Computed values

## Ti<sub>3</sub>Zn<sub>2</sub>Sn (Cmmm)
r2SCAN results
second-order elastic constant C<sub>44</sub>: 93.6 GPa
second-order elastic constant C<sub>55</sub>: 96.4 GPa
second-order elastic constant C<sub>66</sub>: 83.2 GPa

## Ca<sub>2</sub>NiPd<sub>2</sub> (Immm)
r2SCAN results
bare Drude plasma energy: 3.41 eV
minimum unscreened plasma energy over polarizations: 2.85 eV
energy of the lowest-lying plasmon: 8.08 eV
quasi-static Q<sub>LSPR</sub> (−ε<sub>1</sub>/ε<sub>2</sub>) at 633 nm: 0.26
solar absorptance of an opaque sample: 45 %
fraction of daylight transmitted by a 10-nm-thick film: 34 %

## Bi<sub>2</sub>CoPtO<sub>8</sub> (Cmmm)
r2SCAN+U results
B<sub>0</sub>: 172 GPa

## UTeO<sub>6</sub> (P2<sub>1</sub>/c)
HSE06 results
theoretical band gap E<sub>g</sub>: 3.22 eV

## CsYCd<sub>2</sub>Br<sub>8</sub> (C2/m)
r2SCAN+rVV10 results
NN Cd–Br separation: 2.51 Å
NN Y–Br separation: 2.78 Å
NN Cs–Br separation: 3.65 Å

## Y<sub>2</sub>MgHfN (P4/mmm)
r2SCAN results
hafnium electric field gradient (V<sub>zz</sub>): -60.5 ×10²¹ V/m²
asymmetry parameter of the electric field gradient at Hf: 0.00
magnitude of e²qQ/h at the Hf site: 4929 MHz
max. NQR freq. (Hf): 1056 MHz
nitrogen electric field gradient (V<sub>zz</sub>): -2.26 ×10²¹ V/m²
asymmetry parameter of the electric field gradient at N: 0.00

## NiTi2S4 (Fd-3m)
r2SCAN results
ε<sub>2</sub>^inter(0.5 eV): 40
ε<sub>2</sub>^inter(0.75 eV): 47
ε<sub>2</sub>^inter(1 eV): 27
ε<sub>2</sub>^inter(1.25 eV): 28
ε<sub>2</sub>^inter(1.5 eV): 17
ε<sub>2</sub>^inter(2 eV): 7.2

## K<sub>2</sub>NbBr<sub>4</sub>Cl<sub>2</sub> (C2/m)
r2SCAN+rVV10 results
energy separation to the next valence band of the same spin: 1.54 eV